[r2SCAN+rVV10 shifted to the HSE06 gap] monoclinic C14H11KO4 [C2/c]: direct optical absorption onset E_onset at 1 μm⁻¹ = 4.70 eV, calculated absorption onset energy minus bandgap = 0.24 eV, direct optical absorption onset E_onset at 10 μm⁻¹ = 4.83 eV, direct optical absorption coefficient α at λ = 589 nm = 0.00 per μm, ideal solar cell efficiency η (thickness L = 0.5 μm, direct absorption) = 0.0 %